When one K adatom on unsupported pentagonal single-layer PdSe2 is calculated with hybrid DFT (HSE06) (remark: a charge is only barely stable), the equilibrium charge state at midgap is 1 e, the highest thermodynamically stable charge state is 1 e and the most negative stable charge state is -1 e.